Computed values

HSE06 run on PtAg3 [C2/m, #12], (010) surface plane, 4.2 Å thick film finished: DOS within ~0.2 eV of EF = 0.349 states/eV per atom
PET-OMat-S (machine-learned potential) run on ScNiP [Pnma, #62], (010) surface plane, 5.6 Å thick film finished: surface energy σ = 1.77 J/m^2
BLYP run on PtIn2 [Fm-3m], Hf substituting for In, 1 in 16 finished: DOS within ~0.4 eV of EF = 0.453 states/eV per atom
HSE06 run on CdZn3Se3Te [P3m1, #156], (11-20) surface plane, 8.2 Å thick film finished: VBM depth below vacuum = 6.01 eV
r²SCAN run on V3Rh7, (100) film, about 13 Å thick ({110} on the underlying cubic axes), with Pt for the outermost Rh finished: work function = 4.42 eV
HSE06 run on LiBa4Ta3O12 [Im-3m, #229], neutral Va_{O} (6-fold site), 40-atom simulation cell finished: calculated widest DOS gap near the Fermi level EF = 2.322 eV, calculated energy separation between the highest filled and lowest empty states = 1.142 eV
PBEsol+D3(BJ) run on Sn3Ge2Se10 [C2/m, #12], freestanding sheet, 1-layer slab finished: VBM depth below vacuum = 5.71 eV
HSE06 run on La3NiSn [P63/mmc], (10-10) surface, 19.2 Å film (remark: doubtful: it includes the strain energy of another functional's geometry) finished: surface energy σ = 0.60 J/m^2